Calculated properties

[DFT-r2SCAN] KBa3Bi4O12 (Pmm2, orthorhombic): magnetic moment = 0.00 μB/atom
[rev-vdW-DF2] Hg3SiF6 (P2/m, monoclinic): magnetic moment = 0.00 μB/atom
[DFT-r2SCAN] Sr2Ge2TeO9 (I222, orthorhombic) (remark: without LO-TO splitting): highest zone-center phonon = 755 cm-1
[HSE06 (with r2SCAN's spin-orbit coupling added)] Hg3Ta2O2F8 (P1), gap: HSE06, wavelength: 589, thickness: 500: calculated band gap with spin-orbit coupling = 2.23 eV, calculated excess of the least direct gap over the band gap with spin-orbit coupling = 0.04 eV